Computed values

SrMgIn2Al [I-4m2] / DFT (r2SCAN) / principal EFG component Vzz at the Al site -0.63 ×10²¹ V/m² / quadrupole asymmetry parameter for aluminum 0.00 / magnitude of CQ(Al) 2.22 MHz / maximum aluminum nuclear quadrupole resonance (NQR) frequency 0.666 MHz
CaCF [C2/m, #12] / DFT (r2SCAN) / principal EFG component Vzz at the Ca site -1.18 ×10²¹ V/m² / quadrupole asymmetry parameter for calcium 0.29 / magnitude of CQ(Ca) 1.17 MHz / maximum calcium nuclear quadrupole resonance (NQR) frequency 0.247 MHz / principal EFG component Vzz at the C site -6.85 ×10²¹ V/m² / quadrupole asymmetry parameter for carbon 0.03
ZnMnCr2F8 [C2/m] / r²SCAN+U / principal EFG component Vzz at the Zn site -3.97 ×10²¹ V/m² / quadrupole asymmetry parameter for zinc 0.99 / magnitude of CQ(Zn) 11.7 MHz / maximum zinc nuclear quadrupole resonance (NQR) frequency 3.10 MHz / principal EFG component Vzz at the Mn site 4.75 ×10²¹ V/m² / quadrupole asymmetry parameter for manganese 0.63
In2MgCa3 [Cmmm, #65] / DFT (r2SCAN) / principal EFG component Vzz at the Mg site -0.44 ×10²¹ V/m² / quadrupole asymmetry parameter for magnesium 0.20 / magnitude of CQ(Mg) 2.12 MHz / maximum magnesium nuclear quadrupole resonance (NQR) frequency 0.631 MHz / principal EFG component Vzz at the In site 2.76 ×10²¹ V/m² / quadrupole asymmetry parameter for indium 0.54
SrCaAgZn [Amm2] / DFT (r2SCAN) / principal EFG component Vzz at the Sr site -1.17 ×10²¹ V/m² / quadrupole asymmetry parameter for strontium 0.07 / magnitude of CQ(Sr) 8.62 MHz / maximum strontium nuclear quadrupole resonance (NQR) frequency 1.44 MHz / principal EFG component Vzz at the Ca site 0.98 ×10²¹ V/m² / quadrupole asymmetry parameter for calcium 0.76
GaCuMg [Pnma, #62] / DFT (r2SCAN) / principal EFG component Vzz at the Mg site 0.86 ×10²¹ V/m² / quadrupole asymmetry parameter for magnesium 0.37 / magnitude of CQ(Mg) 4.14 MHz / maximum magnesium nuclear quadrupole resonance (NQR) frequency 1.21 MHz / principal EFG component Vzz at the Cu site 2.98 ×10²¹ V/m² / quadrupole asymmetry parameter for copper 0.53
VTaB [Pnma, #62] / DFT (r2SCAN) / principal EFG component Vzz at the Ta site 7.01 ×10²¹ V/m² / quadrupole asymmetry parameter for tantalum 0.05 / magnitude of CQ(Ta) 537 MHz / maximum tantalum nuclear quadrupole resonance (NQR) frequency 115 MHz / principal EFG component Vzz at the V site 1.29 ×10²¹ V/m² / quadrupole asymmetry parameter for vanadium 0.33
Pt3NiV2 [Cmmm, #65] / DFT (r2SCAN) / principal EFG component Vzz at the V site 3.74 ×10²¹ V/m² / quadrupole asymmetry parameter for vanadium 0.01 / magnitude of CQ(V) 4.70 MHz / maximum vanadium nuclear quadrupole resonance (NQR) frequency 1.01 MHz / principal EFG component Vzz at the Ni site 1.89 ×10²¹ V/m² / quadrupole asymmetry parameter for nickel 0.57
Ba4Te2SeS [P2/m] / r²SCAN+rVV10 / principal EFG component Vzz at the Se site -1.60 ×10²¹ V/m² / quadrupole asymmetry parameter for selenium 0.35 / principal EFG component Vzz at the S site -0.66 ×10²¹ V/m² / quadrupole asymmetry parameter for sulfur 0.39 / magnitude of CQ(S) 1.10 MHz / maximum sulfur nuclear quadrupole resonance (NQR) frequency 0.564 MHz
Zn3AgY [Cmcm, #63] / DFT (r2SCAN) / principal EFG component Vzz at the Y site -3.04 ×10²¹ V/m² / quadrupole asymmetry parameter for yttrium 0.38 / principal EFG component Vzz at the Ag site 4.18 ×10²¹ V/m² / quadrupole asymmetry parameter for silver 0.05
Bi2InRbCs2 [Ibam, #72] / r²SCAN+rVV10 / principal EFG component Vzz at the Bi site -61.6 ×10²¹ V/m² / quadrupole asymmetry parameter for bismuth 0.11 / magnitude of CQ(Bi) 628 MHz / maximum bismuth nuclear quadrupole resonance (NQR) frequency 105 MHz
AgCo2Y3 [P4/mmm, #123] / DFT (r2SCAN) / principal EFG component Vzz at the Co site 0.56 ×10²¹ V/m² / quadrupole asymmetry parameter for cobalt 0.00 / magnitude of CQ(Co) 5.67 MHz / maximum cobalt nuclear quadrupole resonance (NQR) frequency 1.21 MHz / principal EFG component Vzz at the Ag site -5.70 ×10²¹ V/m² / quadrupole asymmetry parameter for silver 0.00
Nb3Ta2C4 [C2/m, #12] / DFT (r2SCAN) / principal EFG component Vzz at the Ta site -15.7 ×10²¹ V/m² / quadrupole asymmetry parameter for tantalum 0.17 / magnitude of CQ(Ta) 1203 MHz / maximum tantalum nuclear quadrupole resonance (NQR) frequency 257 MHz
NiZr5 [P4/mmm, #123] / DFT (r2SCAN) / principal EFG component Vzz at the Ni site -1.38 ×10²¹ V/m² / quadrupole asymmetry parameter for nickel 0.00 / magnitude of CQ(Ni) 5.40 MHz / maximum nickel nuclear quadrupole resonance (NQR) frequency 2.70 MHz
RuRb2CsF6 [Pmmn, #59] / DFT (r2SCAN) / principal EFG component Vzz at the Cs site -12.8 ×10²¹ V/m² / quadrupole asymmetry parameter for cesium 0.50 / magnitude of CQ(Cs) 1.06 MHz / maximum cesium nuclear quadrupole resonance (NQR) frequency 0.222 MHz / principal EFG component Vzz at the Rb site 4.24 ×10²¹ V/m² / quadrupole asymmetry parameter for rubidium 0.39
Zr2Ti3Co2 [C2/m] / DFT (r2SCAN) / principal EFG component Vzz at the Zr site -7.60 ×10²¹ V/m² / quadrupole asymmetry parameter for zirconium 0.50 / magnitude of CQ(Zr) 32.3 MHz / maximum zirconium nuclear quadrupole resonance (NQR) frequency 9.29 MHz / principal EFG component Vzz at the Co site 5.25 ×10²¹ V/m² / quadrupole asymmetry parameter for cobalt 0.56